With r2SCAN+SOC, we obtain for Ti3Te (Pm-3n, No. 223) a formation enthalpy of -0.4 eV atom⁻¹.
Calculations on Ir3SiO8 (Immm) with PBEsol yield a formation enthalpy of -1.3 eV atom⁻¹.
Calculations on FeNi3Si2 (P-6m2) with RPA@PBEsol (remark: doubtful: it includes the strain energy of another functional's geometry) yield a formation enthalpy of -0.3 eV atom⁻¹.
With TM, we obtain for Au3Ag4 (Immm, No. 71) (remark: doubtful: it includes the strain energy of another functional's geometry) a formation enthalpy of 0.0 eV atom⁻¹.
Calculations on Bi4SiS4 (Cc, No. 9) with PBEsol yield a formation enthalpy of -0.2 eV atom⁻¹.
Calculations on Zr2CoAs2 (P6_3/mmc, No. 194) with SevenNet-l3i5 (machine-learned potential) yield a formation enthalpy of -0.9 eV atom⁻¹.
Calculations on AuCdGa2 (Cmcm) with HSE06 yield a formation enthalpy of -0.1 eV atom⁻¹.
Calculations on PtSiGe (Imma, No. 74) with MACE-MPA-0 (machine-learned potential) yield a formation enthalpy of -0.4 eV atom⁻¹.